Computed values

transition-state theory on rev-vdW-DF2//r²SCAN+rVV10 run on dimer-reconstructed Si(100)-(2×1) surface with each dimer atom capped by one Cl, etch step (*Ge)(*Si)SiCl2 + HCl(g) → (*Si)SiCl3 + *GeH (HCl breaking the Si-Ge back bond; once the site has reacted with 1 Cl2; Ge in place of one of the site's Si neighbours), cell area 1.18 nm² (remark: r2SCAN+rVV10 missed its lab check on barriers; includes the strain of a crowded layer) finished: log10 of the rate of passing over the activation barrier in s⁻¹ per available site, gas reactant at 1 Torr, 25 °C = -17.9, log10 of the rate of passing over the activation barrier in s⁻¹ per available site, gas reactant at 1 Torr, 250 °C = -9.1, log10 of the rate of passing over the activation barrier in s⁻¹ per available site, gas reactant at 1 Torr, 600 °C = -4.3